Computed values

Be4CdZn3Te8 (beryllium cadmium zinc telluride) (P3m1), neutral Te vacancy (V_Te) (site 6 of 8), 48-atom cell, chemical potentials of the pure elements
functional: HSE06
remark: doubtful: it includes the strain energy of another functional's geometry
formation energy: 1.44 eV

Ir-Cu-Al compound IrCu2Al3 (P4/mmm), neutral N interstitial (N_i), 24-atom cell, chemical potentials of the pure elements
functional: rVV10
remark: doubtful: it includes the strain energy of another functional's geometry
formation energy: 1.12 eV

Y-Sc-Ag-Cu compound YScAgCu (P4mm), neutral Y antisite on the Sc site (Y_Sc), 32-atom cell, chemical potentials of the pure elements
functional: PET-MAD-S 1.6 (machine-learned potential)
formation energy: 0.09 eV

Ti3Au4 (I4/mmm), neutral Au vacancy (14-fold site), 35-atom cell, Au-rich
functional: PBEsol
formation energy: 2.05 eV

Hf3TiN4 (hafnium titanium nitride) (P4/mmm), neutral Hf vacancy (V_Hf) (site 2 of 2), 32-atom cell, chemical potentials of the pure elements
functional: HSE06
remark: doubtful: it includes the strain energy of another functional's geometry
formation energy: 1.97 eV

Mg-Pd-In compound Mg3Pd4In2 (P-3m1), neutral Pd antisite on the In site (Pd_In), 36-atom cell, chemical potentials of the pure elements
functional: r2SCAN
formation energy: 0.57 eV

Hf-Mn-Pt compound HfMn3Pt12 (P4/mmm), neutral Pt vacancy (V_Pt) (site 3 of 5), 32-atom cell, chemical potentials of the pure elements
functional: SevenNet-l3i5 (machine-learned potential)
formation energy: 1.71 eV

TaFr2SCl5 (I4mm), neutral Fr vacancy (V_Fr), 36-atom cell, chemical potentials of the pure elements
functional: PBEsol
formation energy: 4.84 eV